Crystal  Space group  Case  Method  Remark  Pt–P bond-stretching force constant (2 nearest P neighbours) [eV/Å²]  Bond-stretching force constant k between Pt and its nearest In neighbor [eV/Å²]  k_stretch(Pt–P) for the 3rd nearest P [eV/Å²]  Bond-stretching force constant between platinum and each of its 2nd to 3rd closest indium atoms [eV/Å²]
zinc-blende InP  F-43m  interstitial Pt, neutral  r2SCAN meta-GGA  rough, as an atom is too loosely held to be harmonic  5.5  8.2  -0.1  3.0